Computed values

Within r²SCAN, the arsenic monovacancy (V_As) in indium monoarsenide (charge +3) (remark: a lower structure may have been missed; this charge state may not be the stable one) is found to have a distance from the vacancy site to its 4 nearest In neighbors of 3.25 Å.